First-principles data

formula	symmetry	case	theory	remark	ΔE$_{sub}$ [eV]
Sc$_2$GeTe$_4$	C2/m	Ge-site Al (Al$_{\mathrm{Ge}}$), 1 of 5 replaced	r2SCAN+SOC	doubtful: it includes the strain energy of another functional's geometry	-0.29
Ti$_4$AuZnC$_2$ (titanium gold zinc carbide)	P-6m2	C-site Si (Si$_{\mathrm{C}}$), 1 of 8 replaced	BEEF-vdW	doubtful: it includes the strain energy of another functional's geometry	3.08
Hf$_2$Co$_5$B$_4$ (hafnium cobalt boride)	Fmmm	Co-site Ru (Ru$_{\mathrm{Co}}$) (site 1 of 3), 1 of 15 replaced	PET-OMat-S (machine-learned potential)	-	0.70
Li$_2$PbF$_6$ (lithium lead fluoride)	R3	Li-site Ni (Ni$_{\mathrm{Li}}$) (site 1 of 2), 1 of 8 replaced	MS1	doubtful: it includes the strain energy of another functional's geometry	2.24
Ba$_2$LaTaO$_6$ (barium lanthanum tantalum oxide)	R-3	Ta-site Sb (Sb$_{\mathrm{Ta}}$), 1 of 4 replaced	MS1	doubtful: it includes the strain energy of another functional's geometry	4.58
Mn$_2$Cl$_2$BrI	Cm	Mn-site Ag (Ag$_{\mathrm{Mn}}$) (next to 3 Br and 3 Cl), 1 of 8 replaced	DFT-LDA	doubtful: it includes the strain energy of another functional's geometry	0.69
rhombohedral Te4O9	R-3	Au substitutional on Te (6-fold site), 1-in-8 replacement	MACE-MPA-0+D3(BJ) (machine-learned potential)	-	5.95
Hf$_2$Nb$_2$In intermetallic	I4/mmm	In-site Mg (Mg$_{\mathrm{In}}$), 1 of 5 replaced	r2SCAN+rVV10+SOC	doubtful: it includes the strain energy of another functional's geometry	0.82
Hf$_5$Si$_3$ (hafnium silicide)	P6$_3$/mcm	Si-site Bi (Bi$_{\mathrm{Si}}$), 1 of 12 replaced	GGA-PBEsol	-	2.17
Ti2PSb	P63/mmc	Sn substituting for Sb, 1 in 8	r2SCAN meta-GGA	-	0.84
LiCa$_2$NTe	P4/mmm	Li-site Zn (Zn$_{\mathrm{Li}}$), 1 of 6 replaced	HSE06 hybrid DFT	doubtful: it includes the strain energy of another functional's geometry	1.10
Y$_2$Se$_2$Te	Immm	Te-site Sb (Sb$_{\mathrm{Te}}$), 1 of 7 replaced	r2SCAN+D3(BJ)-ATM	-	2.03